DFT results

Within VASP (LDA), a recoiling aluminum atom in −1%-strained AlAs is found to have a barrier against return of 0.575 eV and a pair's relaxation volume of -8.00 Å³.